[the Bethe-Salpeter equation (on r2SCAN's bands)] orthorhombic K(NH3)2NH2 (C222_1): total oscillator strength of the first bright exciton = 1.10 per nm³, height of the lowest singlet exciton above the lowest triplet = 290.1 meV, best-polarised oscillator strength of the first bright exciton = 3.3 per nm³, binding energy of the lowest singlet exciton by the Bethe-Salpeter equation = 1.123 eV, height of the first bright exciton above the lowest singlet = 35 meV, separation of the lowest singlet from the first that isn't dark = 35 meV